First-principles data

crystal	symmetry	case	theory	remark	result	expt.
InO	No. 139	-	Boltzmann equation in r2SCAN	-	ratio of coherence conductivity κc to total lattice thermal conductivity κL at 300 K (BTE with the r2SCAN functional) 1.23 %; ratio of maximum to minimum directional lattice thermal conductivity at 300 K from the Boltzmann transport equation with the r2SCAN functional 1.24; lowest principal lattice thermal conductivity at 300 K from the phonon Boltzmann equation with r2SCAN force constants 20.37 W/mK; r2SCAN BTE mode-averaged phonon linewidth normalized by frequency at 300 K 1.85 %; Tr(κL)/3 (r2SCAN, T = 300 K) 23.56 W/mK	-
In2Ti3N	No. 213	-	r²SCAN	-	r2SCAN square-wire resistivity ρ (w = 8 nm, T = 300 K, any SOC correction included) 118.6 μΩ-cm; τ_Drude (300 K, r2SCAN, SOC-corrected where applicable) 11.8 fs; electron-phonon resistivity at 77 K in the Ziman approximation 9.16 μΩ-cm; Drude plasma frequency from r2SCAN, SOC-corrected where applicable 2.26 eV; d ln ρe-ph/dT at T = 300 K (r2SCAN, SOC-corrected where applicable) 0.394 % per K; ρ_max/ρ_min over directions (r2SCAN, SOC-corrected where applicable) 1.00	-
Co5CrTi6	No. 65	-	r²SCAN	-	B0 161 GPa	-
GaS2	No. 2	temperature: 900, bands: hse06, carriers: electrons, doping: 19	AMSET without the carriers' screening of phonons (r2SCAN's bands fitted to HSE06's, with spin-orbit coupling)	-	relative contribution of polar optical phonons to electron scattering in the pure crystal at 900 K 73 %; intrinsic electron–polar-phonon scattering rate at 900 K 344.2 per ps; n-type electrical conductivity from AMSET at a carrier density of 10¹⁹ cm⁻³ and T = 900 K 10 S/cm; n-type Seebeck coefficient S (10¹⁹ cm⁻³, 900 K, AMSET) -476 μV/K	-
Cd2MgSe2S(310) surface	No. 36	-	r²SCAN	-	specific surface energy 0.41 J/m²	-
Pr4Pb2I3	No. 164	-	r²SCAN	-	λ⟨ω²⟩ (r2SCAN) 31 meV²; logarithmic average phonon frequency ω_log in r2SCAN 8.4 meV	-
BiInTi6	No. 38	-	r²SCAN	-	ΔHf -0.18 eV/atom	-
BeP2	No. 15	-	the Bethe-Salpeter equation for an X-ray absorption spectrum (on r2SCAN's bands)	at one of Be's 2 sites	σ_abs at the first Be K-edge XAS peak (BSE) 3.90 Mb	-
Ta3FeS6	No. 182	-	r²SCAN	-	calculated band gap 0.00 eV	band gap 0 eV (metallic, no gap)
V3O4F2	No. 31	-	r2SCAN+U	-	maximum magnetic moment on an individual atom 1.49 Bohr magnetons; μ0M 0.61 T; energetic preference for ferromagnetism over the lowest-lying alternative ordering 13 meV per magnetic atom	-
Sn2S	Cmcm	(010) surface	r2SCAN+rVV10	-	specific surface energy 0.16 J/m²	-
Ho3Ni6In2	Im-3m	-	r²SCAN	-	electrical resistivity at 300 K 89.0 μΩ-cm	-
NbBi3O8	No. 7	-	the Bethe-Salpeter equation (on r2SCAN's bands)	-	lowest singlet exciton binding energy from the Bethe–Salpeter equation 0.187 eV; exciton singlet–triplet splitting 24.7 meV; splitting between the lowest singlet and the first non-dark singlet 0.000 meV; energy of the first bright exciton relative to the lowest singlet exciton 0.000 meV	-
ilmenite SnCdO3	No. 148	-	a fit to the RPA's screening (on r2SCAN's bands)	-	range-separation parameter μ 1.42 Å⁻¹	-
La6Ga11NbO28	C2	-	r²SCAN	-	volume 13.1 Å³ per atom	-
Ti5Se4	No. 87	-	G0W0 from r2SCAN	-	hot-electron lifetime at 2 eV (G0W0) 3.9 fs; G0W0 electron inelastic scattering length at 2 eV 0.4 nm; G0W0 electron inelastic scattering length at 5 eV 0.4 nm; quasihole lifetime at 2 eV from one-shot GW 4.0 fs; hole λ_inel (2 eV, G₀W₀) 0.8 nm	-
YMoN3	C2/c	-	Boltzmann equation in r2SCAN	-	ratio of coherence conductivity κc to total lattice thermal conductivity κL at 300 K (BTE with the r2SCAN functional) 6.00 %; ratio of maximum to minimum directional lattice thermal conductivity at 300 K from the Boltzmann transport equation with the r2SCAN functional 2.04; lowest principal lattice thermal conductivity at 300 K from the phonon Boltzmann equation with r2SCAN force constants 4.23 W/mK; r2SCAN BTE mode-averaged phonon linewidth normalized by frequency at 300 K 1.90 %; direction-averaged lattice contribution to the thermal conductivity at 300 K from Boltzmann transport theory at the r2SCAN level 6.03 W/mK; mean phonon thermal conductivity κph at 300 K and 20 nm grain size calculated with the r2SCAN functional 2.77 W/mK	-
Mn6Co5Ge	Cmmm	-	r²SCAN	-	G 100 GPa; elastic modulus 229 GPa	-
Ca3SbBO3	No. 194	temperature: 300	HSE	-	lattice part of the thermal conductivity parallel to c at 300 K (Boltzmann transport theory, HSE06 hybrid DFT) 2.47 W/mK	-
LaPd2Al2	P4/nmm	(111) surface	r²SCAN	-	work function Φ 3.66 eV	-
NdBO3	No. 2	-	Boltzmann equation in the hybrid HSE06	-	off-diagonal share of the lattice thermal conductivity at 300 K in an HSE06 BTE calculation 9.99 %; max/min LTC anisotropy at 300 K (DFT-HSE06 + BTE) 1.47; min. principal κL (300 K, BTE, HSE06) 2.85 W/mK; mean ratio of phonon linewidth to phonon frequency at 300 K from the Boltzmann equation with HSE06 force constants 2.36 %; directionally averaged HSE06 κL at 300 K 3.54 W/mK	-
AlI3O9	No. 173	-	r²SCAN	-	optical permittivity ε_opt 3.77; frequency of the softest optical mode at the Brillouin-zone center 77 cm⁻¹; ω_max(Γ) with LO–TO splitting 843 cm⁻¹; average polar-mode frequency ⟨ω⟩ 306 cm⁻¹	-
Sr-åkermanite (MgSr2Si2O7)	-	-	AMSET without the carriers' screening of phonons (r2SCAN's bands fitted to HSE06's, with spin-orbit coupling)	-	relative contribution of polar optical phonons to hole scattering in the pure crystal at 600 K 94 %; AMSET p-type PF_best/PF_worst at 600 K and the optimal doping for the best axis 12.9; doping-optimised p-type AMSET power factor along the most favourable axis at 600 K 3.5 μW/(cm K²); AMSET electrical conductivity at 600 K for a hole concentration of 10¹⁹ cm⁻³ 0.00 S/cm; AMSET-calculated mobility at 600 K for a hole concentration of 10¹⁹ cm⁻³ 0.0 cm²/(V s)	-
MoGaO4	No. 109	-	r2SCAN+U, with HSE06's ε∞	-	maximum electromechanical coupling coefficient k_t² 7.9 %; g33,max 41.4 mV m/N; maximum energy harvesting figure of merit e31,f²/ε 2.9 GPa; max. thickness-shear k² 2.2 %	-